First-principles data

Calculations on Al(0.15% Y) with Σ5(310) grain boundaries and 200 nm grain size with VASP (PBEsol) with Borisov's relation yield a solvent diffusion activation energy in the segregant-covered boundary of 1.30 eV, a segregation energy (E_segr) of -1.34 eV and a log₁₀ of the time to failure in hours of 3.61.
With PBE saddle and defect formation energies, we obtain for Al(0.23% Ca) with Σ5(310) grain boundaries and 45 nm grain size a solvent diffusion activation energy in the segregant-covered boundary of 0.984 eV.
With VASP (PBEsol) with Borisov's relation, we obtain for Cu(0.4% Nb) with Σ5(310) grain boundaries and 30 nm grain size a solvent diffusion activation energy in the segregant-covered boundary of 1.36 eV, an in-grain solute concentration cg of 0.024 at%, a segregation energy (E_segr) of -1.38 eV and a log₁₀ of the time to failure in hours of 5.15.
With PBE, we obtain for Cu with 0.15% Y, 120 nm grains and Σ5(310) boundaries a solvent diffusion activation energy in the segregant-covered boundary of 0.986 eV and a segregation energy (E_segr) of -2.18 eV.
With our DFT code (PBE) with saddles, we obtain for Cu(0.3% In) with Σ5(310) grain boundaries and 40 nm grain size a solvent diffusion activation energy in the segregant-covered boundary of 1.07 eV, an in-grain solute concentration cg of 0.014 at%, a segregation energy (E_segr) of -0.846 eV and a log₁₀ of the time to failure in hours of 3.81.
Calculations on Cu with 0.15% Nb, 90 nm grains and Σ5(310) boundaries with PBE yield a solvent diffusion activation energy in the segregant-covered boundary of 1.41 eV and a segregation energy (E_segr) of -1.40 eV.
With our DFT code (PBE) with saddles, we obtain for Al(0.3% Y) with Σ5(310) grain boundaries and 50 nm grain size a solvent diffusion activation energy in the segregant-covered boundary of 1.13 eV, an in-grain solute concentration cg of 0.045 at%, a segregation energy (E_segr) of -1.39 eV and a log₁₀ of the time to failure in hours of 3.54.
Calculations on Cu(0.42% Zr) with Σ5(310) grain boundaries and 30 nm grain size with PBE yield a solvent diffusion activation energy in the segregant-covered boundary of 1.36 eV and a segregation energy (E_segr) of -1.80 eV.